Simulation summary

Calculations on H2NaO4V (No. 43) with r²SCAN yield a density of 2.64 g cm⁻³, a signed distance to the hull of all other phases (positive above) of 40 meV per atom and an energy of cohesion of 4.64 eV atom⁻¹. With r²SCAN, we obtain for CoNiSb (cobalt nickel antimonide) (No. 63) a density of 9.39 g cm⁻³, a signed distance to the hull of all other phases (positive above) of 276 meV per atom, an energy of cohesion of 3.87 eV atom⁻¹ and a N(EF) of 0.35 per eV per atom.